According to PBEsol, Cs2GeF2Br2Cl2 [Fmmm] (remark: doubtful: the cell and its end members may not have kept one structure) has an E_mix (ref. Cs2GeF2Cl4 and Cs2GeF2Br4, both I4/mmm) of 1.717 meV/atom.